r²SCAN predicts that ScRu (Imma) has a real dielectric function ε1(633 nm) of 2.4 and an imaginary part of the dielectric function at 633 nm of 24.
r²SCAN gives Sc2Ge5 (Pmmn, orthorhombic) a real dielectric function ε1(633 nm) of -8.0 and an imaginary part of the dielectric function at 633 nm of 23.
r²SCAN predicts that Zn2Mg4Ba (Cmmm, orthorhombic) has a real dielectric function ε1(633 nm) of -14 and an imaginary part of the dielectric function at 633 nm of 12.
r²SCAN gives Ga4ZrY (Immm, orthorhombic) a real dielectric function ε1(633 nm) of 3.8 and an imaginary part of the dielectric function at 633 nm of 18.
r²SCAN gives Al4Au3Y2Ge (P-4m2, tetragonal) a real dielectric function ε1(633 nm) of 1.0 and an imaginary part of the dielectric function at 633 nm of 17.
r2SCAN+rVV10 predicts that Bi3In2Ca2 (C2/m, monoclinic) has a real dielectric function ε1(633 nm) of 17 and an imaginary part of the dielectric function at 633 nm of 21.
r²SCAN gives Ni2CuZn6 (P-3m1) a real dielectric function ε1(633 nm) of -2.6 and an imaginary part of the dielectric function at 633 nm of 8.0.
r²SCAN gives Pt2Pd2La3Ge4 (Immm, orthorhombic) a real dielectric function ε1(633 nm) of 0.32 and an imaginary part of the dielectric function at 633 nm of 9.9.
r²SCAN predicts that Ga6LaCa2 (P6/mmm, hexagonal) has a real dielectric function ε1(633 nm) of -1.0 and an imaginary part of the dielectric function at 633 nm of 17.
r²SCAN gives Sc6C2Bi3 (I4/mmm) a real dielectric function ε1(633 nm) of 12 and an imaginary part of the dielectric function at 633 nm of 11.
r²SCAN predicts that Pd2SrSb2 (P2_1/m, monoclinic) has a real dielectric function ε1(633 nm) of -6.7 and an imaginary part of the dielectric function at 633 nm of 8.0.
r2SCAN+rVV10 predicts that ordered LaSe0.25S0.75 (Pm-3m, cubic) has a real dielectric function ε1(633 nm) of -2.9 and an imaginary part of the dielectric function at 633 nm of 2.1.